{"formula": "ordered Sc0.5In0.5N", "sg": "P2/m, #10", "case": "nitrogen-site carbon (site 3 of 4), 1 in every 12 substituted", "xc": "r2SCAN", "net spin magnetization integrated over the cell [μB]": 0.971, "maximum local spin moment [μB]": 0.256}
{"formula": "cuprite-type Ag2O", "sg": "Pn-3m", "case": "(111) surface, 5.4 Å film", "xc": "LDA", "computed minimum direct band gap [eV]": 0.759, "lab value": "bulk Ag2O (Pn-3m): band gap 1.2 eV"}
{"formula": "Se", "sg": "P3121", "xc": "LDA", "computed largest eigenvalue gap in the neighborhood of the Fermi level [eV]": 0.371, "computed gap between the highest occupied and lowest unoccupied levels [eV]": 0.371, "lab value": "band gap 1.74 eV (hexagonal, 300 K, direct)"}
{"formula": "Nb5TaZr2N5", "sg": "Pmm2, #25", "case": "niobium-site antimony (site 4 of 5), 1 in every 10 substituted", "xc": "r²SCAN+SOC", "DOS within ~0.4 eV of EF [states/eV per atom]": 0.459}
{"formula": "Ge2Si(1 0 0) surface", "sg": "Imma, #74", "case": "H-terminated 7.9 Å slab", "xc": "revPBE", "valence band maximum below the vacuum level [eV]": 4.42}
{"formula": "PbTe", "case": "(010) thin film, thickness: approx. 8 Å", "xc": "PBEsol", "valence band maximum below the vacuum level [eV]": 4.71}
{"formula": "SnSi5GeC5", "sg": "Pm, #6", "xc": "LAK", "DOS within ~0.4 eV of EF [states/eV per atom]": 0.067}
{"formula": "α-GeSe", "sg": "Pnma", "case": "sheet, 2 layers", "xc": "rev-vdW-DF2", "remark": "doubtful", "cleavage energy Ecl [J m⁻²]": 0.48}
{"formula": "rock-salt TaC", "xc": "PBE", "DOS within ~0.2 eV of EF [states/eV per atom]": 0.311, "average Fermi velocity [10⁵ m/s]": 9.653}
{"formula": "Si6SnGe5", "sg": "P31m", "xc": "r2SCAN", "mean atomic volume [Å3/atom]": 22.2}
{"formula": "Nb2Ta2Sr2Ba3O15", "sg": "P3m1, #156", "xc": "r2SCAN", "enthalpy of formation [eV atom⁻¹]": -3.26}
{"formula": "Cd3SeTe2", "sg": "I-4m2, #119", "case": "neutral selenium vacancy defect, 30-atom simulation cell, with respect to the elemental phases", "xc": "PBEsol", "formation energy E_f [eV]": 2.80}